{"formula": "FeGeTa", "sg": "F-43m", "xc": "r2SCAN meta-GGA", "bulk modulus K [GPa]": 177}
{"formula": "Ba4In3O10Tl", "sg": "Pma2", "xc": "r2SCAN meta-GGA", "bulk modulus K [GPa]": 100}
{"formula": "CaRh4Sr", "sg": "P-3m1", "xc": "r2SCAN meta-GGA", "bulk modulus K [GPa]": 127}
{"formula": "C2Sc2Ti", "sg": "P-3m1", "xc": "r2SCAN meta-GGA", "bulk modulus K [GPa]": 112}
{"formula": "CoCs2O2", "sg": "I4/mmm", "xc": "r2SCAN+rVV10", "bulk modulus K [GPa]": 28}
{"formula": "K2O3Zr", "sg": "Pnma", "xc": "r2SCAN meta-GGA", "bulk modulus K [GPa]": 50}
{"formula": "NiPt2", "sg": "P-3m1", "xc": "r2SCAN+rVV10", "bulk modulus K [GPa]": 246}
{"formula": "O6Pd3Te", "sg": "Ia-3", "xc": "r2SCAN meta-GGA", "bulk modulus K [GPa]": 166}
{"formula": "CsBaSrLaMg4Be4Al8N16", "sg": "I-4", "xc": "r2SCAN meta-GGA", "bulk modulus K [GPa]": 145}
{"formula": "HfSe6SrY2", "sg": "C2/m", "xc": "r2SCAN+rVV10", "bulk modulus K [GPa]": 35}
{"formula": "Zr2SiSe", "sg": "Cmcm", "xc": "r2SCAN meta-GGA", "bulk modulus K [GPa]": 109}
{"formula": "GeS2Sc3", "sg": "P6322", "xc": "GGA-PBEsol", "bulk modulus K [GPa]": 95}
{"formula": "ClCu2Hf4NaP2Se2Si4", "sg": "I4/mmm", "xc": "r2SCAN+rVV10", "bulk modulus K [GPa]": 77}
{"formula": "Al2FHMgN2O", "sg": "P-3m1", "xc": "r2SCAN+rVV10", "bulk modulus K [GPa]": 67}
{"formula": "La8CuTe7", "sg": "Fm-3m", "xc": "r2SCAN+rVV10", "bulk modulus K [GPa]": 58}
{"formula": "Mn4N5Sc", "sg": "Immm", "xc": "GGA-PBEsol", "bulk modulus K [GPa]": 212}